Q: What does PBEsol give for Re2Ta2STe7 in P3m1 (remark: doubtful: it includes the strain energy of another functional's geometry)?
A: The heat of formation is -0.1 eV/atom.